First-principles data

At the GGA-PBEsol level, LaY5Sb6 (C2/m) (under +4.5% shear between [100] and [010]) shows a density of states within about 0.4 eV of the Fermi level of 0.180 states/eV per atom, an energy relative to the unstrained cell of 6.980 meV/atom and a shear stress of 1.673 GPa.